CrAl in Pnma, #62, neutral missing Cr atom (next to 10 Al and 4 Cr), 32-atom cell, Al-rich by DFT (PBEsol) (remark: doubtful) => formation energy 1.85 eV
Ag2CdSnS4 in Pmn21, #31 by LC-ωPBE => calculated band gap 6.42 eV
vanadium monoboride in P21/m, #11 by PBEsol+DMFT => largest lasting moment of a d shell in the paramagnet 0.071 μB, largest instantaneous moment of a d shell 1.764 μB, mass enhancement of the quasiparticles 1.176
MgAg2Cu in Fm-3m, (110) surface, 11.1 Å film by DFT-LDA (remark: doubtful: it includes the strain energy of another functional's geometry) => surface energy 1.22 J/m²